DFT results

PBEsol on rescaled r2SCAN geometries predicts that a pair of substitutional copper (replacing molybdenum) and interstitial oxygen atoms in Mo [Im$\bar{3}$m, no. 229] (108-atom host supercell, defects separated by 1.96 Å, no host atom adjacent to both, 5 molybdenum atoms next to the oxygen) (remark: not checked against measurements; the interaction reaches far, so further shells and periodic images may matter) has an E$_b$ (positive if bound) of 1.009 eV.